Simulation summary

[r2SCAN+rVV10//PBE0-D3(BJ)] gas-phase reaction Pt(MeCp)(CH3)3 → Pt(MeCp)(CH3) + C2H6 (remark: the same calculation in ωB97M-V missed its lab check on main-group barriers): single-step activation enthalpy at 298 K = 196.9 kJ mol⁻¹